compound	symmetry	case	method	remark	result
tetragonal TiNbIr₂(102) slab	P4/mmm	-	RPBE	-	energy of hydrogen adsorption with the revised Perdew–Burke–Ernzerhof (RPBE) functional -0.587 eV
SrCuSn2	Cmcm	-	RPBE	-	energy of hydrogen adsorption with the revised Perdew–Burke–Ernzerhof (RPBE) functional 0.21 eV
C15 CaNi2	Fd-3m	(111) surface, slab: large	RPBE	-	energy of hydrogen adsorption with the revised Perdew–Burke–Ernzerhof (RPBE) functional -0.77 eV
monoclinic ZnInGeAs₃	Cm	-	RPBE	−0.27 eV on another face	energy of hydrogen adsorption with the revised Perdew–Burke–Ernzerhof (RPBE) functional 0.30 eV
orthorhombic MnFe₂Ge₃(001) slab	Cmmm	slab: large	RPBE	-	energy of hydrogen adsorption with the revised Perdew–Burke–Ernzerhof (RPBE) functional -0.67 eV; energy of nitrogen adsorption with the revised Perdew–Burke–Ernzerhof (RPBE) functional -0.33 eV; DFT-RPBE ΔΔE_ads(H − N) -0.34 eV
monoclinic Co₄MnS₈(111̄) slab	C2/m	-	RPBE	-	energy of hydrogen adsorption with the revised Perdew–Burke–Ernzerhof (RPBE) functional 0.06 eV
tetragonal KPtIn₃	I4mm	-	RPBE	+0.11 eV on another face	energy of hydrogen adsorption with the revised Perdew–Burke–Ernzerhof (RPBE) functional -0.15 eV
orthorhombic FeCoP(210) slab	Pnma	-	RPBE	-	energy of hydrogen adsorption with the revised Perdew–Burke–Ernzerhof (RPBE) functional -0.547 eV
zinc blende Sn₀.₅Ge₀.₅(100) slab	-	-	RPBE	relaxed again to a volume 9% larger than its try's	energy of hydrogen adsorption with the revised Perdew–Burke–Ernzerhof (RPBE) functional -0.19 eV; OH adsorption energy (RPBE) -0.23 eV; ΔE_H* − ΔE_OH* from RPBE 0.04 eV
rhombohedral Ir₃Se₈	R3̄	-	RPBE	-	energy of hydrogen adsorption with the revised Perdew–Burke–Ernzerhof (RPBE) functional -0.74 eV
Ba3Cd2Sn3	Cmcm	(010) surface	RPBE	-	energy of hydrogen adsorption with the revised Perdew–Burke–Ernzerhof (RPBE) functional 0.13 eV
tetragonal Co₄Pt₅(301) slab	I4/mmm	-	RPBE	-	energy of hydrogen adsorption with the revised Perdew–Burke–Ernzerhof (RPBE) functional -0.35 eV; OH adsorption energy (RPBE) -0.20 eV; ΔE_H* − ΔE_OH* from RPBE -0.15 eV